Computed values

Calculations on Cl on C's site next to a vacancy of C in 4H-SiC [P63mc] (on the hexagonal site of C and the hexagonal site of C, net spin 1 μB at charge +2 and 0 μB at charge +1, in a metastable form at charge +2) with hybrid DFT (HSE06) (remark: such barriers missed their lab check, and real ones can be far lower) yield a Marcus capture barrier (electron capture at charge +2) of 0.88 eV, a classical capture barrier from the configuration-coordinate curves (hole capture at charge +1) of 0.63 eV and a Marcus capture barrier (hole capture at charge +1) of 0.33 eV.
Calculations on Au in an interstitial position (Auᵢ) in monoclinic HfO₂ (net magnetization 1 μB (q = +2), 0 μB (q = +1)) with HISS (remark: one charge is never the lowest (negative U); other motions may carry the capture; one vibration describes it poorly; such barriers missed their lab check, and real ones can be far lower) yield a Marcus capture barrier (electron capture at charge +2) of 0.48 eV.
Calculations on H in an interstitial position neighboring Fe in an interstitial position (Hᵢ–Feᵢ) in Si (net spin moment: 3 μB for charge +2, 2 μB for charge +1, metastable defect configuration for charge +2) with HISS (remark: other motions may carry the capture; a real capture probably passes through an excited state; such barriers missed their lab check, and real ones can be far lower) yield a Marcus capture barrier (electron capture at charge +2) of 0.31 eV.